According to GGA-PBEsol, the (112̄0) surface of Cu₂SeBr (R3m, rhombohedral) (5.8 Å thick film) has an average DOS within approximately ±0.2 eV of the Fermi level of 1.010 states/eV per atom. According to PET-MAD-S 1.6 (machine-learned potential), GeSi3 (R-3) has a mean atomic volume of 19.0 Å³/atom. At the LDA level, the (110) surface of GeSe₂ (germanium diselenide) (I4̄2d, tetragonal) (8.5 Å thick film) shows a valence band maximum below the vacuum level of 6.19 eV. According to vdW-DF-cx, the (112̄0) surface of In₂GaAl₂As₅ (R3m, rhombohedral) (4.1 Å thick film) has an electron affinity of 3.48 eV.